First-principles data

Y5Hf3N8 in R-3m, rhombohedral / WC / N(E) within ~0.4 eV of EF 0.190 states/eV per atom
TiV5 in Cmmm, orthorhombic / MACE-MPA-0 (machine-learned potential) (remark: without LO-TO splitting) / highest Γ-point phonon frequency 243 cm^-1
Sc2ZnGa in P4/mmm, Li substituting for Ga, 1 in 8 / r2SCAN meta-GGA / N(E) within ~0.4 eV of EF 0.628 states/eV per atom
Bi3Se3O in P63/m, hexagonal / r2SCAN+D3(BJ) (remark: doubtful) / N(E) within ~0.4 eV of EF 0.303 states/eV per atom
Sc2GaAl5N8 in Cm, monoclinic, v_N⁰ (next to 3 Al and 1 Sc), 32 atoms/cell / revPBE0 / theoretical width of the largest electronic gap close to EF 1.662 eV / theoretical energy gap between occupied and unoccupied states 0.000 eV
Ba4Nb2O9 in P63/m, hexagonal, Cs_Ba (site 3 of 3), 1 of 8 replaced / DFT-LDA / theoretical width of the largest electronic gap close to EF 3.495 eV / theoretical energy gap between occupied and unoccupied states 0.000 eV
La2Ag3GaAl4 in P-4m2, neutral Al-on-La antisite, 30-atom cell / r2SCAN meta-GGA / avg. 1NN radial relaxation around the defect (+ outward, − inward) -0.011 angstrom / largest displacement of a host atom 0.279 angstrom
Hf4Ti3N7 in R3m, C substituting for N (site 5 of 7), 14.3% C / AM05 / N(E) within ~0.4 eV of EF 0.332 states/eV per atom
Au4In10Bi in P-1, triclinic, Bi_Au⁰ (site 2 of 2), pure-element reservoirs, 30-atom supercell / HSE06 hybrid DFT (remark: doubtful: it includes the strain energy of another functional's geometry) / defect formation energy 1.60 eV
CaRuZn in C2/m, Zr substituting for Ca, 1 in 12 / SG4 (remark: doubtful: it includes the strain energy of another functional's geometry) / energy of substitution -0.33 eV
RuCo4Rh4 in Cm, monoclinic / TM (remark: doubtful: it includes the strain energy of another functional's geometry) / mixing energy relative to RuRh8 and RuCo8 in the I4/mmm structure 66.23 meV/atom
ZnO in P3m1, trigonal, Al_Zn (site 4 of 5), 1 of 15 replaced / SG4 (remark: doubtful: it includes the strain energy of another functional's geometry) / energy of substitution -2.83 eV
BaSe2S (100) surface in P-421m, tetragonal, t_film = 3.5 Å / PBEsol+D3(BJ) / electron affinity χ 3.47 eV
ScHf3Pt2 in Pmc21, (010) surface, 8.1 Å film / DFT (PBEsol) / surface energy γ 2.11 J m⁻²
LaZnGe2 in Cmcm, orthorhombic / DFT (PBEsol) / ΔEf -0.59 eV atom⁻¹
CdZn2S2Se in P63mc, hexagonal, v_Se⁰, pure-element reservoirs, 48-atom supercell / DFT (PBEsol) / defect formation energy 3.23 eV
Zn2SnSiN4 in Pmn21, orthorhombic, Ge_Si, 1 of 4 replaced / MS-B86bl (remark: doubtful: it includes the strain energy of another functional's geometry) / energy of substitution 2.28 eV
Cu2ZnSnSeTe3 in Cm, neutral Sn vacancy, 32-atom cell, from the pure elements / PET-MAD-S 1.6 (machine-learned potential) / defect formation energy 2.30 eV
ZrTiGe in I4/mmm, (001) surface, 22.3 Å film / r2SCAN+SOC / surface energy γ 1.72 J m⁻²
tetragonal SrHfO3, Rh_Sr, 1 of 6 replaced / HSE06 hybrid DFT / theoretical width of the largest electronic gap close to EF 2.033 eV / theoretical energy gap between occupied and unoccupied states 1.506 eV / M_tot per cell 3 Bohr magnetons / largest atomic spin magnetic moment 2.478 Bohr magnetons [expt.: undoped SrHfO3 (cubic perovskite, Pm-3m): band gap = 6.1 eV]
Rb2ReCl6 in Fm-3m, cubic, v_Re⁰, pure-element reservoirs, 36-atom supercell / r2SCAN meta-GGA (remark: not the ground state) / defect formation energy 7.93 eV
WCo in R-3m, (10-10) surface, 5.4 Å film / PBEsol+DMFT / largest screened d-shell local moment in the paramagnetic phase 0.707 Bohr magnetons / maximum short-time (τ = 0) d-shell moment 1.580 Bohr magnetons / quasi-particle mass in units of the bare band mass 1.752
Y6As5S in C2/m, monoclinic, La_Y (site 2 of 2), 1 of 18 replaced / DFT (PBEsol) / N(E) within ~0.4 eV of EF 0.182 states/eV per atom
BaZnAlSi2 in I-4m2 / r2SCAN meta-GGA / N(E) within ~0.2 eV of EF 0.372 states/eV per atom
Cs4Ac3YTe8 in C2/m / HSE06 hybrid DFT (remark: doubtful: it includes the strain energy of another functional's geometry) / mixing energy relative to CsAcTe2 and CsYTe2 in the P63/mmc structure 11.40 meV/atom
HfZrTi2Pd2 in I4/mmm, tetragonal / PET-OMat-S (machine-learned potential) / volume per atom 18.0 Å3/atom
InGaP2 (11-20) surface in P3m1, trigonal, t_film = 6.0 Å / vdW-DF-cx / ionisation energy 5.42 eV
Ga2GeSe in I-42d, tetragonal / r2SCAN meta-GGA / ΔEf -0.35 eV atom⁻¹
CoNi7Ge4 in Pm, monoclinic / HISS / N(E) within ~0.4 eV of EF 0.269 states/eV per atom
TaPtIn in F-43m / r2SCAN meta-GGA / bulk modulus 175 GPa
Hf3ZrS5Se3 in P3m1, trigonal, v_S⁰ (site 5 of 5), 36 atoms/cell / DFT (PBEsol) / theoretical energy gap between occupied and unoccupied states 0.000 eV
orthorhombic LuGaO3 (001) surface, t_film = 10.3 Å / HSE06 hybrid DFT / average nearest-neighbour interatomic distance 2.001 angstrom / z_max − z_min of the slab's atomic positions 9.437 angstrom / smallest interatomic separation 1.901 angstrom